ωB97M(2)//PBE0-D3(BJ) run on the gas-phase reaction Sn(hfac)2 + H2O → Sn(OH)(hfac) + Hhfac, hfac: hexafluoroacetylacetonato (remark: not checked against measurements; the saddle lies below the separated products; the barrier from the reactants' complex may be much higher) finished: Δ‡H (one step, 298 K, from separated reactants) = 43.2 kJ mol⁻¹
ωB97M-V//PBE0-D3(BJ) run on gas-phase reaction Al(CH3CH(CH2)CH3)3 → Al(CH3CH(CH2)CH3)2(CH3) + CH3CHCH2 (remark: this method missed its lab check on main-group barriers) finished: Eyring activation enthalpy at 298 K (single step) = 152.0 kJ mol⁻¹